DFT results

Crystal; Theory; E(triplet) − E(ground state) [eV]
strained hBN:C [ε = (+1.8, +0.2)%, C_B at (0,0), (0,1), (1,1), (1,2) and C_N at (0,0), (0,1), (1,1), (1,2)]; ΔSCF with r2SCAN; 1.51